First-principles data

Crystal & Space group & Functional & Theoretical E_g [eV] \\
\hline
Be2K2PAs & P-6m2 & GGA-PBEsol & 0.79 \\